Computed values

We ran B2GP-PLYP-D3(BJ)//ωB97X-D3(BJ) on gaseous Sn(NMe2)2 (name: bis(dimethylamido)tin) (remark: not checked against measurements) and found that its adiabatic ionization energy is 7.07 eV, its vertical electron affinity is 0.02 eV, its adiabatic electron affinity is 0.39 eV and its anion vertical detachment energy is 0.67 eV.
When gaseous FCO (name: fluoroformyl radical) is calculated with PBE0-D3(BJ)//ωB97X-D3(BJ), the adiabatic ionization energy is 9.45 eV.
We ran B2GP-PLYP-D3(BJ)//ωB97X-D3(BJ) on gaseous ReMe4 (name: tetramethylrhenium) (remark: not checked against measurements) and found that its adiabatic ionization energy is 6.12 eV, its vertical electron affinity is 0.45 eV, its adiabatic electron affinity is 0.71 eV and its anion vertical detachment energy is 0.88 eV.
When gaseous benzotriazole is calculated with r2SCAN-D4//ωB97X-D3(BJ), the adiabatic ionization energy is 8.69 eV.
We ran B2GP-PLYP-D3(BJ)//ωB97X-D3(BJ) on gaseous Ni(CO)2(CNMe) (name: dicarbonyl(methyl isocyanide)nickel) (remark: not checked against measurements; the double hybrid and the other functionals disagree) and found that its adiabatic ionization energy is 8.51 eV.
We ran B2GP-PLYP-D3(BJ)//ωB97X-D3(BJ) on gaseous NiF(dmamp) (name: (1-dimethylamino-2-methyl-2-propoxo)fluoronickel) (remark: not checked against measurements; spin-contaminated) and found that its adiabatic ionization energy is 8.90 eV.
We ran r2SCAN-D4//ωB97X-D3(BJ) on gaseous TeCl(OiPr) (name: chloro(isopropoxo)tellurium) (remark: not checked against measurements; the ion is at best metastable) and found that its adiabatic ionization energy is 7.93 eV.
When gaseous PH2F (name: fluorophosphine) is calculated with B2GP-PLYP-D3(BJ)//ωB97X-D3(BJ) (remark: not checked against measurements), the adiabatic ionization energy is 9.85 eV.
When gaseous WOCl4(AsH3) (name: (arsine)tetrachlorooxotungsten) is calculated with ωB97M-V//ωB97X-D3(BJ) (remark: not checked against measurements; DFT may falsely share the charge between the ion's pieces), the adiabatic ionization energy (the cation is in loosely held pieces) is 9.23 eV.
We ran ωB97M-V//ωB97X-D3(BJ) on gaseous CH3CF(CH2)CH3 (remark: not checked against measurements) and found that its adiabatic ionization energy (the cation is rearranged) is 6.83 eV.
When gaseous S(OMe) (name: methoxosulfur) is calculated with ωB97M-V//ωB97X-D3(BJ) (remark: not checked against measurements), the adiabatic ionization energy is 8.90 eV.
We ran PBE0-D3(BJ)//ωB97X-D3(BJ) on gaseous SeMe2 (name: dimethylselenium) (remark: not checked against measurements) and found that its adiabatic ionization energy is 8.15 eV.
We ran r2SCAN-D4//ωB97X-D3(BJ) on gaseous C2Cl4 (name: tetrachloroethylene) and found that its adiabatic ionization energy is 8.80 eV.
We ran r2SCAN-D4//ωB97X-D3(BJ) on gaseous CH3CO (name: acetyl radical) and found that its adiabatic ionization energy is 7.06 eV.
When gaseous GaH2I (name: dihydridoiodogallium) is calculated with PBE0-D3(BJ)//ωB97X-D3(BJ) (remark: not checked against measurements), the adiabatic ionization energy is 9.25 eV and the adiabatic electron affinity is 0.99 eV.
We ran ωB97M-V//ωB97X-D3(BJ) on gaseous Pt(CO)4 (name: tetracarbonylplatinum) and found that its adiabatic ionization energy is 8.25 eV.
We ran ωB97M-V//ωB97X-D3(BJ) on gaseous Cu (name: copper atom) (remark: not checked against measurements) and found that its adiabatic ionization energy is 7.70 eV.
When gaseous AlH2(CF3) (name: dihydrido(trifluoromethyl)aluminium) is calculated with B2GP-PLYP-D3(BJ)//ωB97X-D3(BJ) (remark: not checked against measurements), the adiabatic ionization energy (the cation is rearranged) is 9.62 eV, the vertical electron affinity is 0.51 eV, the adiabatic electron affinity is 0.98 eV and the anion vertical detachment energy is 1.80 eV.
When gaseous CuF(OH) (name: fluoro(hydroxo)copper) is calculated with ωB97M-V//ωB97X-D3(BJ) (remark: not checked against measurements; a ground state's spin is unsure), the adiabatic ionization energy is 11.13 eV.
When gaseous RhH2F (name: fluorodihydridorhodium) is calculated with r2SCAN-D4//ωB97X-D3(BJ) (remark: not checked against measurements; a species has a lower, rearranged form; a ground state's spin is unsure), the adiabatic ionization energy (the cation is rearranged) is 9.43 eV.
We ran r2SCAN-D4//ωB97X-D3(BJ) on gaseous BMeCl2 (name: dichloro(methyl)borane) and found that its adiabatic ionization energy is 10.57 eV.
When gaseous PH2Cl (name: chlorophosphine) is calculated with r2SCAN-D4//ωB97X-D3(BJ) (remark: not checked against measurements), the adiabatic ionization energy is 9.46 eV, the adiabatic electron affinity is 0.82 eV and the anion vertical detachment energy is 2.49 eV.
When gaseous Ga(NMe2)3 (name: tris(dimethylamido)gallium) is calculated with r2SCAN-D4//ωB97X-D3(BJ) (remark: not checked against measurements), the adiabatic ionization energy is 7.01 eV, the adiabatic electron affinity is 0.31 eV and the anion vertical detachment energy is 0.98 eV.
We ran r2SCAN-D4//ωB97X-D3(BJ) on gaseous CH2NH2 (name: aminomethyl radical) and found that its adiabatic ionization energy is 6.46 eV.
When gaseous CoCl2(C2H4) (name: dichloro(ethylene)cobalt) is calculated with B2GP-PLYP-D3(BJ)//ωB97X-D3(BJ) (remark: not checked against measurements; a ground state's spin is unsure), the adiabatic ionization energy is 9.41 eV.
When gaseous CH3CH2CH2CO is calculated with ωB97M-V//ωB97X-D3(BJ) (remark: not checked against measurements), the adiabatic ionization energy is 6.59 eV.
When gaseous B2(OH)4 (name: tetrahydroxydiboron) is calculated with ωB97M-V//ωB97X-D3(BJ) (remark: the ion is at best metastable), the adiabatic ionization energy is 9.52 eV.
We ran ωB97M-V//ωB97X-D3(BJ) on gaseous InBr2(NCMe) (name: (acetonitrile)dibromoindium) (remark: not checked against measurements) and found that its adiabatic ionization energy is 6.49 eV.
When gaseous MoCl5(SMe2) (name: pentachloro(dimethyl sulfide)molybdenum) is calculated with ωB97M-V//ωB97X-D3(BJ) (remark: not checked against measurements; far from the other functionals; a ground state's spin is unsure), the adiabatic ionization energy is 8.82 eV.
When gaseous CH3CH2OCO is calculated with ωB97M-V//ωB97X-D3(BJ) (remark: not checked against measurements), the adiabatic ionization energy is 6.94 eV.
We ran PBE0-D3(BJ)//ωB97X-D3(BJ) on gaseous IrO2I2 (name: diiododioxoiridium) (remark: not checked against measurements) and found that its adiabatic ionization energy (the cation is rearranged) is 8.81 eV and its adiabatic electron affinity is 3.86 eV.
We ran ωB97M-V//ωB97X-D3(BJ) on gaseous C3H11Si3 (SMILES [CH]1[SiH2]C[SiH2]C[SiH2]1) (remark: not checked against measurements) and found that its adiabatic ionization energy (the cation is rearranged) is 5.78 eV.